1. otherwise H-covered Si(110), loss peak (mostly the Si-H stretch of SiH bonded to three Si; the lower in wavenumber of 2 such) in the infrared difference spectrum (after less before, reacting groups only, field normal to the surface, 20 cm-1 line width) of the step SiH2Cl* → SiH* + HCl(g) (at two bonded surface atoms (Si-SiH2Cl and Si-H)), 1.3 nm² cell: r2SCAN+rVV10 (remark: not checked against measurements; this method's intensities are noisy on Si and Ge, and weak ones by twofold or more; the product may have lower forms) integrated IR intensity of a single line as high as the loss peak, per cell 4.1 km/mol